Calculated properties

CH₃CH₂I on Cp-precovered Mo(110) (2.3 Cp/nm²), simulation cell of 1.75 nm² in the surface plane; rev-vdW-DF2; d(I_ads–Mo_surf), shortest: 2.83 Å; r(C–H) within the adsorbate: 1.10 Å; intramolecular C–C bond length of the adsorbed species: 1.50 Å; r(C–I) within the adsorbate: 2.38 Å